First-principles data

Compound & Symmetry & System & Theory & Remark & Surface energy [J/m²] \\
\hline
Sr2Ag2Al & Fdd2 & (111) surface & DFT-r2SCAN & - & 0.66 \\
perovskite YCrO$_{3}$ & - & (1 2 1) slab & r²SCAN+U & - & 1.71 \\
KAg7Ta4Nb4O24 & I4mm & (110) surface & DFT-r2SCAN & - & 1.18 \\
tetragonal HgZn$_{16}$Be$_{15}$Te$_{32}$ & No. 119 & (1 0 0) slab & DFT-r2SCAN & - & 0.34 \\
tetragonal Re$_{2}$Al & No. 139 & (1 1 0) slab & RPBE & - & 2.45 \\
orthorhombic TaWB & No. 63 & (1 0 1) slab & DFT-r2SCAN & - & 2.97 \\
monoclinic Sc$_{2}$Mn$_{3}$Ir & No. 12 & (0 0 1) slab & DFT-r2SCAN & - & 1.95 \\
Mg2ZnAs2 & P3m1 & (10-11) surface & r²SCAN+rVV10 & - & 0.65 \\
tetragonal Ti$_{5}$Zn$_{2}$Al & No. 123 & (1 0 4) slab & DFT-r2SCAN & - & 1.88 \\
hexagonal AuInO$_{2}$ & No. 194 & (11-20) slab & DFT-r2SCAN & - & 1.03 \\
hexagonal La$_{3}$CuSiS$_{7}$ & No. 173 & (30-31) slab & DFT-r2SCAN & perhaps lowered by a distortion & 0.75 \\
(010) Au1 La3 N1 surface & Pnma, #62 & - & DFT-r2SCAN & - & 0.86 \\
rhombohedral NaTlO$_{2}$ & No. 166 & (10-14) slab & DFT-r2SCAN & - & 0.58 \\
cubic LaPd$_{3}$Se$_{4}$ & No. 223 & (2 2 1) slab & DFT-r2SCAN & - & 0.73 \\
hexagonal Zr$_{4}$AlC$_{3}$ & No. 194 & (0001) slab & DFT-r2SCAN & - & 1.93 \\
monoclinic ZrV$_{2}$O$_{6}$ & No. 8 & (0 1 0) slab & r²SCAN+U & perhaps lowered by a distortion & 0.92 \\